DFT results

formula	symmetry	system	method	remark	ballistic conductance per unit width at E − E_F = -0.2 eV [G₀/nm]	ballistic conductance per unit width at E − E_F = -0.1 eV [G₀/nm]	ballistic conductance per unit width at E − E_F = +0.1 eV [G₀/nm]	ballistic conductance per unit width at E − E_F = +0.2 eV [G₀/nm]
cobalt monosilicide (CoSi)	P2_13	freestanding 0.62 nm thick membrane with (110) surface orientation, made, 12-layer slab, both surfaces Si-terminated, cut 0.58 Å above the underlying Co/Si layer, 3.7 H atoms/nm² ordered on the upper surface only, T = 300 K, transport along [1-10]	PBEsol on rescaled r²SCAN geometries	not checked against measurements; functionals differ widely on its moments	1.34	2.43	3.31	2.89